Simulation summary

compound, space group, system, theory, result
KFeO6Br, P312, at 5 GPa, vdW-DF-C09, magnetic moment 0.22 μB per atom
FeGaO4, I41md, -, HSE12s, magnetic moment 0.00 μB per atom
AgAl3In2Se8, P-4, -, PET-OMat-S (machine-learned potential), average volume per atom 27.5 Å^3/atom
SrPtCu4, P-6m2, -, PET-OMat-S (machine-learned potential), bulk modulus 98 GPa